Crystal & Space group & Theory & Result \\
\hline
ordered K₀.₅Li₀.₅YCl₄ & P2/m, monoclinic & r2SCAN+rVV10 & K 3p orbital occupancy per atom 6.0; barycentre of the filled part of the K 3p band referenced to the valence band edge E_v -10.62 eV; Y 4d orbital occupancy per atom 1.6; Cl 3p orbital occupancy per atom 5.5; barycentre of the filled part of the Cl 3p band referenced to the valence band edge E_v -1.22 eV \\
TiMnCo₂Pt₂Al₂ & P4̄m2, tetragonal & r²SCAN & Ti 3d orbital occupancy per atom 2.9; centre of gravity of the occupied Ti 3d states with respect to the Fermi energy -2.91 eV; Mn 3d orbital occupancy per atom 5.6; centre of gravity of the occupied Mn 3d states with respect to the Fermi energy -2.97 eV; Co 3d orbital occupancy per atom 7.9; centre of gravity of the occupied Co 3d states with respect to the Fermi energy -2.35 eV \\
Zr4RuBi2 & I4/mcm & r²SCAN & Zr 4d orbital occupancy per atom 3.0; centre of gravity of the occupied Zr 4d states with respect to the Fermi energy -1.95 eV; Ru 4d orbital occupancy per atom 7.2; centre of gravity of the occupied Ru 4d states with respect to the Fermi energy -2.84 eV; Bi 6s orbital occupancy per atom 1.7; centre of gravity of the occupied Bi 6s states with respect to the Fermi energy -11.21 eV \\
Ba12In3O4 & Im-3 & r2SCAN+rVV10 & O 2p orbital occupancy per atom 5.3; centre of gravity of the occupied O 2p states with respect to the Fermi energy -3.78 eV \\
PuCoSn & P-62m & r²SCAN & Pu 6d orbital occupancy per atom 2.7; centre of gravity of the occupied Pu 6d states with respect to the Fermi energy -2.69 eV; Pu 5f orbital occupancy per atom 5.3; centre of gravity of the occupied Pu 5f states with respect to the Fermi energy -1.02 eV; Co 3d orbital occupancy per atom 7.8; centre of gravity of the occupied Co 3d states with respect to the Fermi energy -1.80 eV \\
Mg₃In₄Sn & C2/m, monoclinic & r²SCAN & In 5s orbital occupancy per atom 1.4; centre of gravity of the occupied In 5s states with respect to the Fermi energy -5.02 eV; In 5p orbital occupancy per atom 2.3; centre of gravity of the occupied In 5p states with respect to the Fermi energy -3.37 eV; Sn 5s orbital occupancy per atom 1.7; centre of gravity of the occupied Sn 5s states with respect to the Fermi energy -7.11 eV \\
Ag₂Cl₂F & Cc, monoclinic & r²SCAN & Ag 4d orbital occupancy per atom 9.7; centre of gravity of the occupied Ag 4d states with respect to the Fermi energy -2.56 eV; Cl 3p orbital occupancy per atom 5.5; centre of gravity of the occupied Cl 3p states with respect to the Fermi energy -3.15 eV; F 2p orbital occupancy per atom 5.7; centre of gravity of the occupied F 2p states with respect to the Fermi energy -3.14 eV \\
Ag₃RuF₆ & P2₁/c, monoclinic & r²SCAN & Ag 4d orbital occupancy per atom 9.9; barycentre of the filled part of the Ag 4d band referenced to the valence band edge E_v -2.35 eV; Ru 4d orbital occupancy per atom 6.1; barycentre of the filled part of the Ru 4d band referenced to the valence band edge E_v -2.28 eV; F 2p orbital occupancy per atom 5.6; barycentre of the filled part of the F 2p band referenced to the valence band edge E_v -5.66 eV \\
K₂PaNpN₄ & P2/m, monoclinic & r²SCAN & Np 6d orbital occupancy per atom 1.8; barycentre of the filled part of the Np 6d band referenced to the valence band edge E_v -3.15 eV; Np 5f orbital occupancy per atom 3.8; barycentre of the filled part of the Np 5f band referenced to the valence band edge E_v -1.21 eV; N 2p orbital occupancy per atom 3.9; barycentre of the filled part of the N 2p band referenced to the valence band edge E_v -2.56 eV \\
C₂₂H₁₂S₄ & P1̄, triclinic & r2SCAN+rVV10 & C 2p orbital occupancy per atom 3.1; H 1s orbital occupancy per atom 0.7; barycentre of the filled part of the H 1s band referenced to the valence band edge E_v -7.06 eV; S 3p orbital occupancy per atom 3.9; barycentre of the filled part of the S 3p band referenced to the valence band edge E_v -4.89 eV \\
Rb₄PoS & R3̄m, rhombohedral & r2SCAN+rVV10 & Rb 4p orbital occupancy per atom 6.0; barycentre of the filled part of the Rb 4p band referenced to the valence band edge E_v -11.11 eV; Po 6p orbital occupancy per atom 5.3; barycentre of the filled part of the Po 6p band referenced to the valence band edge E_v -0.28 eV; S 3p orbital occupancy per atom 5.4; barycentre of the filled part of the S 3p band referenced to the valence band edge E_v -0.67 eV \\
Ba2SmInTe5 & Cmc21 & r2SCAN+rVV10 & Te 5s orbital occupancy per atom 1.8; barycentre of the filled part of the Te 5s band referenced to the valence band edge E_v -10.17 eV; Te 5p orbital occupancy per atom 4.8; barycentre of the filled part of the Te 5p band referenced to the valence band edge E_v -1.68 eV \\
La₅CoRh & P2₁/m, monoclinic & r²SCAN & La 5d orbital occupancy per atom 2.2; centre of gravity of the occupied La 5d states with respect to the Fermi energy -1.49 eV; La 4f orbital occupancy per atom 0.2; centre of gravity of the occupied La 4f states with respect to the Fermi energy -1.56 eV; Co 3d orbital occupancy per atom 7.9; centre of gravity of the occupied Co 3d states with respect to the Fermi energy -1.73 eV \\
CaInGa₃ & Pmn2₁, orthorhombic & r²SCAN & Ga 4p orbital occupancy per atom 2.2; centre of gravity of the occupied Ga 4p states with respect to the Fermi energy -3.13 eV \\
ordered NiSn₀.₅Ge₀.₅ & Pbcm, orthorhombic & r²SCAN & Ni 3d orbital occupancy per atom 8.9; centre of gravity of the occupied Ni 3d states with respect to the Fermi energy -2.28 eV; Sn 5s orbital occupancy per atom 1.5; centre of gravity of the occupied Sn 5s states with respect to the Fermi energy -7.55 eV; Sn 5p orbital occupancy per atom 2.7; centre of gravity of the occupied Sn 5p states with respect to the Fermi energy -3.69 eV \\
TlZnP3O9 & Pbcm & r²SCAN & Tl 6s orbital occupancy per atom 2.0; barycentre of the filled part of the Tl 6s band referenced to the valence band edge E_v -1.81 eV; Tl 6p orbital occupancy per atom 0.4; barycentre of the filled part of the Tl 6p band referenced to the valence band edge E_v -3.10 eV; Zn 3d orbital occupancy per atom 10; barycentre of the filled part of the Zn 3d band referenced to the valence band edge E_v -3.28 eV \\
SrIrGaAl₃ & Pmma, orthorhombic & r²SCAN & Al 3p orbital occupancy per atom 2.2; centre of gravity of the occupied Al 3p states with respect to the Fermi energy -3.16 eV \\
Ca₅Pd₂Ag & I4/mcm, tetragonal & r²SCAN & Pd 4d orbital occupancy per atom 9.7; centre of gravity of the occupied Pd 4d states with respect to the Fermi energy -2.99 eV; Ag 4d orbital occupancy per atom 9.9; centre of gravity of the occupied Ag 4d states with respect to the Fermi energy -4.88 eV \\
In₅Al & P4/mmm, tetragonal & r²SCAN & In 5s orbital occupancy per atom 1.3; centre of gravity of the occupied In 5s states with respect to the Fermi energy -4.51 eV; In 5p orbital occupancy per atom 1.7; centre of gravity of the occupied In 5p states with respect to the Fermi energy -3.72 eV; Al 3p orbital occupancy per atom 1.8; centre of gravity of the occupied Al 3p states with respect to the Fermi energy -4.04 eV \\
C26H30Co2N16O6 & P-1 & r2SCAN+rVV10 & N 2p orbital occupancy per atom 3.1; barycentre of the filled part of the N 2p band referenced to the valence band edge E_v -5.69 eV; H 1s orbital occupancy per atom 0.6; barycentre of the filled part of the H 1s band referenced to the valence band edge E_v -6.85 eV \\
Zr₂AlSi₂ & C2/c, monoclinic & r²SCAN & Zr 4d orbital occupancy per atom 3.3; centre of gravity of the occupied Zr 4d states with respect to the Fermi energy -2.63 eV; Al 3p orbital occupancy per atom 2.2; centre of gravity of the occupied Al 3p states with respect to the Fermi energy -4.65 eV; Si 3p orbital occupancy per atom 2.9; centre of gravity of the occupied Si 3p states with respect to the Fermi energy -4.19 eV \\
MnPd₄ & I4/m, tetragonal & r²SCAN & Mn 3d orbital occupancy per atom 5.4; centre of gravity of the occupied Mn 3d states with respect to the Fermi energy -2.93 eV; Pd 4d orbital occupancy per atom 9.4; centre of gravity of the occupied Pd 4d states with respect to the Fermi energy -2.53 eV \\
Rb₂GaF₅ & P4/mmm, tetragonal & r²SCAN & Rb 4p orbital occupancy per atom 6.0; barycentre of the filled part of the Rb 4p band referenced to the valence band edge E_v -6.76 eV; Ga 4s orbital occupancy per atom 0.4; barycentre of the filled part of the Ga 4s band referenced to the valence band edge E_v -4.69 eV; Ga 4p orbital occupancy per atom 0.6; barycentre of the filled part of the Ga 4p band referenced to the valence band edge E_v -2.91 eV \\
Al₂SbO₆ & P4₂/mnm, tetragonal & r²SCAN & O 2p orbital occupancy per atom 5.0; centre of gravity of the occupied O 2p states with respect to the Fermi energy -2.57 eV \\